## Ca2AgAu in Amm2
r2SCAN results
Vzz(Au): 13.5 ×10²¹ V/m²
electric field gradient asymmetry η at the gold nucleus: 0.49
absolute value of the nuclear quadrupole coupling constant of gold: 178 MHz
highest nuclear quadrupole resonance frequency of gold: 92.5 MHz

## Sr2Au3Al6 in P-62m
r2SCAN results
Vzz(Au): -13.5 ×10²¹ V/m²
electric field gradient asymmetry η at the gold nucleus: 0.38

## VWCr2 in P4/mmm
r2SCAN results
elastic constant C44: 61.2 GPa

## Fe3Ir in P2/m
r2SCAN results
Vzz(Ir): -6.16 ×10²¹ V/m²
electric field gradient asymmetry η at the iridium nucleus: 0.04
absolute value of the nuclear quadrupole coupling constant of iridium: 122 MHz
highest nuclear quadrupole resonance frequency of iridium: 60.8 MHz